Computed values

Zn3Cd2S4Se (100) surface in I-4m2, No. 119, 7.9-Å-thick slab | AM05 | electron affinity: 3.56 eV
NbTiC2 (110) surface in P4/mmm, No. 123, 4.4-Å-thick slab | DFT-PBEsol | calculated band gap: 0.00 eV